First-principles data

Q: What does r2SCAN+U+rVV10 give for TlNi2GeO7As (P31c, no. 159)?
A: The volume is 13 Å³ per atom.

Q: What does DFT-LDA give for KSc9Mg9B30 (P31m)?
A: The net magnetic moment is 0.0 μB per atom.